SiH(NMe2)3 adsorbed on dried amorphous SiO2, with strained, exposed Si and 1.4 free OH per nm², coverage 0.69 per nm², reacted: split into SiC4H13N2 (on O) and C2H6N (on Si), 1 Si-N bond opened by HSE06-D3//r²SCAN+rVV10 (remark: the same calculation in r2SCAN+rVV10 missed its lab check; one small patch, and a learned potential made the glass; the surface is metastable, as it has a lower form; other products may be lower) -> reactive chemisorption energy, gas-phase reference (negative = exothermic) -3.90 eV
AlMe2(OiPr) adsorbed on Si(100)-(2×1), with one H on each dimer atom, coverage 0.85 per nm², reacted: its O on 1 Si, its Al on 1 Si, inserted into a surface bond, and in the surface 1 Si-Si bond opened by RPBE-D3//r²SCAN+rVV10 (remark: not checked against measurements; counts from the monomer, though the vapour can be largely dimers; other products may be lower) -> reactive chemisorption energy, gas-phase reference (negative = exothermic) -0.79 eV